Calculated properties

formula	symmetry	case	theory	remark	result
AlF₆K₃	I4/m	-	HSE06	-	theoretical band gap 8.7 eV
ordered K₂Na₀.₅Li₀.₅BP₂	Cm	-	HSE06	-	theoretical band gap 2.5 eV
Al3As2Sb	P-3m1	-	PET-OMat-S (machine-learned potential)	-	formation energy -0.1 eV per atom
Pb2In2S3Po2	P-3m1	-	MS0	doubtful: it includes the strain energy of another functional's geometry	formation energy -0.3 eV per atom
ordered Mg₀.₅Cd₀.₅S	P4/mmm	pressurized to 12 GPa	r²SCAN0	-	theoretical smallest direct gap 4.014 eV
Ga₂OTi₆	Fm-3m	-	r2SCAN	-	bulk modulus 146 GPa
ScGaN2	Cm	-	MACE-MPA-0 (machine-learned potential)	doubtful: it relaxed to a cell whose proportions differ from the given one's by over 8%	formation energy -1.0 eV per atom
ZrGa2-type Al₂Ti	-	pressurized to 1.5 GPa	PBEsol	-	density of states within about 0.2 eV of the Fermi level 0.439 states/eV per atom
CO₂	R-3c	pressurized to 3 GPa	r²SCAN+rVV10	-	theoretical band gap 7.3 eV
MoN₄TiZr₂	P2/m	(100) in-plane biaxial strain of -1.5%	r2SCAN	-	density of states within about 0.2 eV of the Fermi level 0.325 states/eV per atom; energy relative to the unstrained cell 7.214 meV/atom; mean in-plane stress, positive in tension -6.918 GPa
CdIn₄P₄S	R3m	(0001) in-plane biaxial strain of +1%	PBEsol	-	theoretical smallest direct gap 0.431 eV
C₂H₂N₂Se	Pnma	-	r²SCAN+rVV10	-	theoretical band gap 1.9 eV
Mo2RhNi8	C2/m	-	PBEsol	-	density of states within about 0.4 eV of the Fermi level 1.057 states/eV per atom
LaVS4	I41/a	-	HSE06	-	theoretical band gap 1.6 eV
Cl₂GaI₂Y	P-1	-	HSE06	-	theoretical band gap 2.5 eV
Al₄CoRu₃	Cmmm	-	PBEsol	-	formation energy -0.6 eV per atom
Au₃In	Pmmn	(001) in-plane biaxial strain of +1.5%	MACE-MPA-0 (machine-learned potential)	-	energy relative to the unstrained cell 1.705 meV/atom; mean in-plane stress, positive in tension 0.935 GPa
ordered Rb₀.₅K₀.₅PbSb	P3m1	-	PBEsol	doubtful	mean electronic relative permittivity 13.74; long-wavelength refractive index (mean over directions) 3.707
Cl₂Hg	Cmc2₁	-	r²SCAN+rVV10	-	mean electron effective mass 0.52 electron masses
KBa2BiO5	Immm	-1% biaxial strain in the (010) plane	r2SCAN	doubtful	hole mass (harmonic mean over directions) 1.835 m_e
AlGaSSeTe	P1	(100) in-plane biaxial strain of -0.5%	B3PW91	-	theoretical band gap 3.2 eV
Ni2Sn3	P-3m1	-	PBEsol	-	volume 19 Å³ per atom
BrF₆K	R-3m	-	PBEsol	doubtful: the cell is unstable against strain in DFT	elastic constant C11 26.22 GPa; elastic constant C12 11.87 GPa; elastic constant C13 5.69 GPa; elastic constant C33 31.27 GPa; elastic constant C44 -9.40 GPa
ZrCoGe	Pnma	+0.5% biaxial strain in the (001) plane	r2SCAN	-	volume 15 Å³ per atom
As4S2TeSeCl4	Cm	-	HSE06+D3	-	mean distance from the As site to its 6 nearest neighbours 2.706 Å
CsCl-type CoSi	Pm-3m	+0.8% [001] uniaxial strain	PBEsol	-	density of states within about 0.2 eV of the Fermi level 0.882 states/eV per atom; mean Fermi velocity 2.495 10⁵ m/s; spin polarisation near the Fermi level -53.09 %; largest spin moment on one atom 0.470 μB; energy relative to the unstrained cell -0.539 meV/atom; uniaxial stress, positive in tension -1.159 GPa
ordered Mg₀.₅Cd₀.₅S₀.₇₅Se₀.₂₅	Cmm2	-	PBEsol	-	mean electron effective mass 0.18 electron masses
cubic Laves phase CaPt₂	-	keeping the CaRh₂ lattice	r2SCAN	-	lowest optical phonon at the zone centre (negative if imaginary) 70.09 cm⁻¹
NaO2Br	C2/c	-	DSH	-	theoretical smallest direct gap 5.099 eV
C₃Si₂Ta	P3m1	-	rev-vdW-DF2	-	formation energy 0.5 eV per atom
Bi₂In	P6/mmm	+0.8% [1-100] uniaxial strain	PBEsol	-	theoretical band gap 0.0 eV
Al₂B₂Mn₃	Cmmm	magnetic moments reversed on every other (001) plane	r2SCAN	-	volume 11 Å³ per atom